Calculated properties

KMn2VS4 (P2, No. 3) was studied in r2SCAN+rVV10, where its energy of formation equals -1.1 eV/atom. LiAgF4 (I4/mcm, No. 140) was studied in DFT (r2SCAN), where its calculated band gap equals 1.6 eV. Y4Ni2TlGe4 (C2/m, No. 12) was studied in DFT (r2SCAN), where its net moment equals 0.0 μB/atom. AgOsO3 (Pnma, No. 62) was studied in DFT (r2SCAN), where its largest atomic moment equals 1.02 μB, its magnetisation equals 0.00 T and its lead of parallel spins over the best other order equals -177 meV per magnetic atom. Y2NiSi2 (C2/m, No. 12) was studied in DFT (r2SCAN), where its net moment equals 0.1 μB/atom. Within DFT (r2SCAN), Mn3CrO6 (Ia-3, No. 206) is found to have a net moment of 0.0 μB/atom. Nb2CrB6 (P6/mmm, No. 191) was studied in DFT (r2SCAN), where its density equals 6.33 g/cm³, its energy above competing phases equals 0 meV/atom, its cohesive energy equals 6.58 eV/atom and its states at Fermi level equals 0.24 per eV per atom. Na3VCl6 (P6_3/mcm, No. 193) was studied in r2SCAN+rVV10, where its calculated band gap equals 1.0 eV.